Task: estimate the HISS+SOC result for SrPdSb(11-20) (space group No. 187) (11.3 Å thin film) (remark: doubtful: it includes the strain energy of another functional's geometry).
Answer: surface energy γ 0.90 J/m^2

Q: What does PBEsol give for Si incorporated on the Bi sublattice (SiBi) in SmBi2O4Cl (space group No. 123) (1/8 substitution)?
A: The a is 3.850 Å, the cell length c is 8.884 Å, the average nearest-neighbor distance at the 4-coordinate dopant site is 1.712 Å and the volumetric strain based on volume per atom is -1.406 %.

Q: What does SevenNet-0 (machine-learned potential) give for IrB (space group P-6m2)?
A: The average volume per atom is 11.0 Å³ per atom.

Q: What does r²SCAN-L give for La3CSb (space group No. 221)?
A: The average volume per atom is 27.8 Å³ per atom.